crystal; symmetry; method; result
SnSc2Te; Cmcm; r2SCAN+rVV10; formation energy per atom -1.03 eV atom⁻¹
monoclinic diarsenic triselenide; -; r2SCAN+D4; total magnetic moment per atom 0.00 μB per atom
Sn3In4O12; P-1; r²SCAN; formation energy per atom -1.82 eV atom⁻¹
HgMgB4C16N16; P-3m1; HSE06+D3; formation energy per atom 0.26 eV atom⁻¹
(11-23) Al3NiZr2 surface; R-3m; r2SCAN+rVV10; E_vac − EF 4.08 eV
CsK2ScV2O8; P-3m1; r²SCAN; "rigidity modulus 38 GPa; elastic modulus 93 GPa"
Ir5Lu2B4; Fmmm; r²SCAN; bulk modulus 236 GPa
As4Te3S3; Cm; r2SCAN+rVV10; "D_calc 5.04 g/cc; energy above the convex hull of competing phases 53 meV/atom; E_coh per atom 2.95 eV atom⁻¹"